Calculated properties

Within DFT (PBEsol), a 3-atom zinc cluster supported on bare β-Mo₂N(001) (minimum-energy surface-parallel geometry) is found to have a shortest Zn-Zn bond length in the cluster of 2.75 Å, a d_min(N_surf) of 2.08 Å, a Bader net charge on the supported cluster (positive = electron-deficient) of -0.17 e, a net Hirshfeld spin moment of the cluster of 0.0 Bohr magnetons and an energy to detach the cluster from the support with its shape held frozen (positive if bound) of 4.86 eV. Within DFT (PBEsol), an adsorbed zinc cluster of 2 atoms on clean distorted cubic TaN(100) (minimum-energy surface-parallel geometry) (remark: a soft, vacancy-free slab, unlike the real crystal) is found to have a shortest Zn-Zn bond length in the cluster of 2.48 Å, a d_min(N_surf) of 2.63 Å, a Bader net charge on the supported cluster (positive = electron-deficient) of -0.16 e, a net Hirshfeld spin moment of the cluster of 0.0 Bohr magnetons and an energy to detach the cluster from the support with its shape held frozen (positive if bound) of 1.85 eV. a cluster of 5 zinc atoms on a bare (101̄0)-oriented wurtzite ZnO substrate (minimum-energy surface-parallel geometry) was studied in r2SCAN+rVV10, where its shortest Zn-Zn bond length in the cluster equals 2.37 Å, its d_min(O_surf) equals 1.93 Å, its Bader net charge on the supported cluster (positive = electron-deficient) equals 1.28 e, its net Hirshfeld spin moment of the cluster equals 0.0 Bohr magnetons and its energy to detach the cluster from the support with its shape held frozen (positive if bound) equals 5.51 eV. a 2-atom zinc cluster supported on hydroxylated α-Al₂O₃(0001) bearing 15.3 bridging OH per square nanometre (minimum-energy surface-parallel geometry) was studied in r2SCAN+rVV10, where its shortest Zn-Zn bond length in the cluster equals 2.99 Å, its d_min(O_surf) equals 2.46 Å, its Bader net charge on the supported cluster (positive = electron-deficient) equals 0.04 e, its net Hirshfeld spin moment of the cluster equals 0.0 Bohr magnetons and its energy to detach the cluster from the support with its shape held frozen (positive if bound) equals 0.48 eV.